Simulation summary

SiSSe [Cmmm], at 2 GPa by rev-vdW-DF2 => softest optical mode frequency at q = 0 (negative if unstable) 59.62 cm-1
ordered In$_{0.25}$Al$_{0.75}$P$_{0.25}$As$_{0.75}$ [Pmm2], [010] axis strained by -3%, remaining dimensions unchanged by r²SCAN+D3(BJ)-ATM => softest optical mode frequency at q = 0 (negative if unstable) 57.76 cm-1, one-third of the trace of the high-frequency dielectric tensor 8.548, direction-averaged n(0) 2.924
TiCoZn [Cmcm] by r2SCAN => softest optical mode frequency at q = 0 (negative if unstable) 110.2 cm-1
ordered Cd$_{0.5}$Zn$_{0.5}$Al$_{2}$O$_{4}$ [F$\bar{4}$3m] by PET-OMAD-S (machine-learned potential) => softest optical mode frequency at q = 0 (negative if unstable) 152.7 cm-1, orientation-averaged phonon thermal conductivity at room temperature 10.16 W m⁻¹ K⁻¹, Tr(κ$_{L}$)/3 at room temperature with zero isotopic mass variance 10.35 W m⁻¹ K⁻¹